DFT results

r²SCAN-D4/SMD//B3LYP-D4 predicts that HF2⁻-induced splitting of Zr(OH)2F-OZr(OH)3 (ZrO2 model cluster) at its Zr–O bond under aqueous conditions (microsolvated by 3 additional H2O, etchant at 1 M, associative route (new group binds the metal first), not the lowest identified) (remark: this method missed its lab check; the metal has fewer neighbors than in many solids, so may react far more easily than its film; the metal may hold too few waters; ωB97M-V's barriers on metals are below measured ones; forms with a further bridge, which can be much lower, were left out) has a Gibbs energy of activation at 25 °C taken as the largest increase from the reactants or any preceding minimum of 52.7 kJ/mol.

ωB97M-V/SMD//B3LYP-D4 gives the HF-aided aqueous reaction of water with the SiO2 model cluster SiF3-OSiH3 that breaks the Si–O bond (3 additional explicit water molecules, 1 M etchant, associative pathway, not the lowest path found) (remark: this method missed its lab check) a Gibbs energy of activation at 25 °C taken as the largest increase from the reactants or any preceding minimum of 46.9 kJ/mol.

ωB97M-V/C-PCM//B3LYP-D4 gives the wet-etch step in which aqueous F⁻ together with NH4⁺ breaks the Si-O bond of Si(OH)F2-OSi(OH)3 (cluster model for SiO2) (explicit solvation by 3 extra waters, 1 molar etchant in preassociated form, associative channel) (remark: this method missed its lab check) a Gibbs energy of activation at 25 °C taken as the largest increase from the reactants or any preceding minimum of 74.4 kJ/mol and a log₁₀(k_TST/s⁻¹) per bond (25 °C, [preassociated etchant] = 1 M) of -0.2.

PBE0-D3(BJ)/SMD//B3LYP-D4 predicts that the reaction of the F⁻ anion with Si(OSiH3)F2–OSiH3 (model compound for SiO2) that cleaves the Si–O linkage in water (with 6 extra explicit water molecules and 1 M etchant, via an associative route) (remark: this method missed its lab check) has a Gibbs energy of activation at 25 °C taken as the largest increase from the reactants or any preceding minimum of 44.8 kJ/mol and a log10 of the Eyring rate constant per bond (s⁻¹) at 25 °C and 1 M etchant of 4.9.

PBE0-D3(BJ)/SMD//B3LYP-D4 predicts that the Si-N cleavage reaction in silicon nitride wet etching by aqueous H2PO4⁻ (model cluster Si(NH2)2F-NHSiH3) (with 3 extra explicit water molecules and 1 M etchant, via an associative route) (remark: this method missed its lab check; probably overstates the barrier, as another protonated group would leave first; rough, as its top isn't a saddle; B3LYP-D4 and ωB97M-V disagree, so the saddle may be misplaced; ωB97M-V's Si-N barriers are far below those from measured etch rates) has an effective activation Gibbs energy at 25 °C (maximum rise above the lowest preceding minimum, reactants and off-path minima included) of 62.2 kJ/mol and a log10 of the Eyring rate constant per bond (s⁻¹) at 25 °C and 1 M etchant of 1.9.

ωB97M-V/SMD//B3LYP-D4 gives the aqueous cleavage of the Si-Cl bond of Si(SiH3)3-Cl (a cluster model of silicon after a halogen's etch) by F⁻ (6 further explicit waters, etchant at 1 mol/L, associative path) (remark: this method missed its lab check; rough, as its top isn't a saddle) a Gibbs energy of activation at 25 °C taken as the largest increase from the reactants or any preceding minimum of 22.5 kJ/mol, a log10 of the Eyring rate constant per bond (s⁻¹) at 25 °C and 1 M etchant of 8.9 and a log_10 of the per-bond second-order Eyring rate constant (M⁻¹ s⁻¹) at 25 °C in the dilute limit of 8.9.

LC-ωPBE-D3(BJ)/SMD//B3LYP-D4 gives the aqueous oxidation of the Ge-Ge bond of GeH3-GeH3 (a cluster model of germanium) by H2O2 with HCl (3 further explicit waters, etchant at 1 mol/L, its parts already together, one-step oxidation) (remark: this method missed its lab check; ωB97M-V's barriers for Ge and SiGe are far above those from measured etch rates) a Gibbs energy of activation at 25 °C taken as the largest increase from the reactants or any preceding minimum of 180.0 kJ/mol and a log₁₀(k_TST/s⁻¹) per bond (25 °C, [preassociated etchant] = 1 M) of -18.7.

ωB97M-V/SMD//B3LYP-D4 predicts that silicon nitride Si-N scission by OH⁻ with N(CH3)4⁺ (aqueous, cluster model Si(NH2)2(OH)-NH2) (3 additional explicit water molecules, 1 M preassociated etchant, direct pathway without an adduct, not the lowest pathway found) (remark: this method missed its lab check; ωB97M-V's Si-N barriers are far below those from measured etch rates) has a Gibbs energy of activation at 25 °C taken as the largest increase from the reactants or any preceding minimum of 75.2 kJ/mol.

PBE0-D3(BJ)/SMD//B3LYP-D4 predicts that the aqueous In(OH)2(H2O)-AsH2 + HF reaction (In–As cleavage, InAs cluster model) (no further explicit solvent waters, etchant at 1 M, metal binds the new group first) (remark: this method missed its lab check; the metal has fewer neighbors than in many solids, so may react far more easily than its film; the metal may hold too few waters; ωB97M-V's barriers on metals are below measured ones) has an effective activation Gibbs energy at 25 °C (maximum rise above the lowest preceding minimum, reactants and off-path minima included) of 102.9 kJ/mol and a log10 of the Eyring rate constant per bond (s⁻¹) at 25 °C and 1 M etchant of -5.2.

r²SCAN-D4/SMD//B3LYP-D4 predicts that the aqueous oxidation of the Ge-Si bond of GeH2F-SiH3 (a cluster model of SiGe) by HO2⁻ (3 further explicit waters, etchant at 1 mol/L, an alternative to the lowest path found, multistep oxidation) (remark: this method missed its lab check; rough, as a constrained structure stands in for a saddle; the vibrations don't confirm a saddle; ωB97M-V's barriers for Ge and SiGe are far above those from measured etch rates) has a Gibbs energy of activation at 25 °C taken as the largest increase from the reactants or any preceding minimum of 36.4 kJ/mol.

ωB97M-V/C-PCM//B3LYP-D4 predicts that aq. HO2⁻ oxidation of In(OH)2(H2O)-AsH2 (In-As bond, cluster model for InAs) (3 further explicit waters, etchant at 1 mol/L, a second alternative to the lowest path found, multistep oxidation) (remark: this method missed its lab check; probably too high, as this functional overestimates saddles with a long O-O bond; the metal has fewer neighbors than in many solids, so may react far more easily than its film; the metal may hold too few waters; ωB97M-V's barriers on metals are below measured ones) has a Gibbs energy of activation at 25 °C taken as the largest increase from the reactants or any preceding minimum of 123.8 kJ/mol.

LC-ωPBE-D3(BJ)/SMD//B3LYP-D4 predicts that Si–N bond cleavage in the silicon nitride cluster model Si(NH2)(OH)2-N(SiH3)2 by F⁻ with NH4⁺ in aqueous solution (explicit solvation by 3 extra waters, 1 molar etchant in preassociated form, associative channel) (remark: this method missed its lab check; ωB97M-V's Si-N barriers are far below those from measured etch rates) has a Gibbs energy of activation at 25 °C taken as the largest increase from the reactants or any preceding minimum of 49.2 kJ/mol and a log₁₀(k_TST/s⁻¹) per bond (25 °C, [preassociated etchant] = 1 M) of 4.2.

r²SCAN-D4/SMD//B3LYP-D4 predicts that the Si-O bond-breaking step in wet etching of a silylated oxide or low-k film by aqueous OH⁻ (cluster model Si(OH)3-OSi(CH3)3) (with 3 extra explicit water molecules and 1 M etchant, via an associative route) (remark: this method missed its lab check) has a Gibbs energy of activation at 25 °C taken as the largest increase from the reactants or any preceding minimum of 51.9 kJ/mol and a log10 of the Eyring rate constant per bond (s⁻¹) at 25 °C and 1 M etchant of 3.7.

ωB97M-V/SMD//B3LYP-D4 predicts that the aqueous oxidation of the Si-Si bond of Si(OH)3-SiH2BH3⁻ (a cluster model of boron-doped silicon) by H2O2 (3 further explicit waters, etchant at 1 mol/L, one-step oxidation) (remark: this method missed its lab check) has a Gibbs energy of activation at 25 °C taken as the largest increase from the reactants or any preceding minimum of 124.4 kJ/mol, a log10 of the Eyring rate constant per bond (s⁻¹) at 25 °C and 1 M etchant of -9.0 and a log_10 of the per-bond second-order Eyring rate constant (M⁻¹ s⁻¹) at 25 °C in the dilute limit of -9.0.

PBE0-D3(BJ)/SMD//B3LYP-D4 predicts that the aqueous Si(OH)3-OSi(OSiH3)3 + H3PO4 reaction (Si–O cleavage, SiO2 cluster model) (3 additional explicit water molecules, 1 M etchant, associative pathway, not the lowest path found) (remark: this method missed its lab check) has a Gibbs energy of activation at 25 °C taken as the largest increase from the reactants or any preceding minimum of 63.9 kJ/mol.

ωB97M-V/C-PCM//B3LYP-D4 gives the aqueous cleavage of the Si-Si bond of SiF3-SiH2SiH3 (a cluster model of silicon) by HF2⁻ (3 further explicit waters, etchant at 1 mol/L, associative path) (remark: this method missed its lab check) a Gibbs energy of activation at 25 °C taken as the largest increase from the reactants or any preceding minimum of 58.8 kJ/mol and a log10 of the Eyring rate constant per bond (s⁻¹) at 25 °C and 1 M etchant of 2.5.

LC-ωPBE-D3(BJ)/SMD//B3LYP-D4 gives the aqueous Si-N bond scission in Si(SiH3)2(NH2)-NHSiH3, a silicon-rich nitride cluster, by the OH⁻ anion (with 3 extra explicit water molecules and 1 M etchant, via an associative route) (remark: this method missed its lab check; ωB97M-V's Si-N barriers are far below those from measured etch rates) a Gibbs energy of activation at 25 °C taken as the largest increase from the reactants or any preceding minimum of 66.1 kJ/mol and a log10 of the Eyring rate constant per bond (s⁻¹) at 25 °C and 1 M etchant of 1.2.

ωB97M-V/SMD//B3LYP-D4 gives the H3PO4-aided water scission of the Si-O bond in Si(OH)2F-OH, in the aqueous phase (with 3 extra explicit water molecules and 1 M etchant, via an associative route) (remark: this method missed its lab check) a Gibbs energy of activation at 25 °C taken as the largest increase from the reactants or any preceding minimum of 56.0 kJ/mol, a log10 of the Eyring rate constant per bond (s⁻¹) at 25 °C and 1 M etchant of 3.0 and a log_10 of the per-bond second-order Eyring rate constant (M⁻¹ s⁻¹) at 25 °C in the dilute limit of 3.0.

LC-ωPBE-D3(BJ)/SMD//B3LYP-D4 predicts that the reaction of the F⁻ anion with Si(OSiH3)(OH)2–OSiH3 (model compound for SiO2) that cleaves the Si–O linkage in water (with 4 extra explicit water molecules and 1 M etchant, via an associative route) (remark: this method missed its lab check) has a Gibbs energy of activation at 25 °C taken as the largest increase from the reactants or any preceding minimum of 69.7 kJ/mol and a log10 of the Eyring rate constant per bond (s⁻¹) at 25 °C and 1 M etchant of 0.6.

r²SCAN-D4/SMD//B3LYP-D4 gives OH⁻ attack in water that cleaves the Ge–O bond of Ge(OH)3-OSiH3 (a molecular model of SiGe oxide) (with 2 extra explicit water molecules and 1 M etchant, via an associative route) (remark: this method missed its lab check) a Gibbs energy of activation at 25 °C taken as the largest increase from the reactants or any preceding minimum of 28.5 kJ/mol and a log10 of the Eyring rate constant per bond (s⁻¹) at 25 °C and 1 M etchant of 7.8.

r²SCAN-D4/SMD//B3LYP-D4 gives Si–O bond cleavage in the silicon oxynitride cluster model Si(NH2)(OH)2-OSiH3 by H3PO4 in aqueous solution (3 additional explicit water molecules, 1 M etchant, associative pathway, not the lowest path found) (remark: this method missed its lab check; rough, as a constrained structure stands in for a saddle) a Gibbs energy of activation at 25 °C taken as the largest increase from the reactants or any preceding minimum of 59.6 kJ/mol.

ωB97M-V/C-PCM//B3LYP-D4 predicts that hydrolysis of the Si–N bond in the silicon nitride cluster model SiF3-N(SiH3)2 by water in aqueous solution (no additional explicit waters, 1 M etchant, associative alternative to the lowest path found) (remark: this method missed its lab check; ωB97M-V's Si-N barriers are far below those from measured etch rates) has a Gibbs energy of activation at 25 °C taken as the largest increase from the reactants or any preceding minimum of 114.0 kJ/mol.

PBE0-D3(BJ)/SMD//B3LYP-D4 predicts that the cleavage by aqueous HF of the Si–N bond of SiF2-NH in cyclic SiF2NH(SiH2NH), a cluster model for silicon nitride (with 3 extra explicit water molecules and 1 M etchant, via an associative route) (remark: this method missed its lab check; ωB97M-V's Si-N barriers are far below those from measured etch rates) has a Gibbs energy of activation at 25 °C taken as the largest increase from the reactants or any preceding minimum of 33.2 kJ/mol and a log10 of the Eyring rate constant per bond (s⁻¹) at 25 °C and 1 M etchant of 7.0.

LC-ωPBE-D3(BJ)/SMD//B3LYP-D4 predicts that the cleavage by aqueous H3PO4 of the Zr–N bond in a Zr(OH)3-NH2 cluster modeling the oxidized surface of zirconium nitride (microsolvated by 3 additional H2O, etchant at 1 M, associative route (new group binds the metal first), not the lowest identified) (remark: this method missed its lab check; the metal has fewer neighbors than in many solids, so may react far more easily than its film; the metal may hold too few waters; ωB97M-V's barriers on metals are below measured ones) has a Gibbs energy of activation at 25 °C taken as the largest increase from the reactants or any preceding minimum of 60.1 kJ/mol.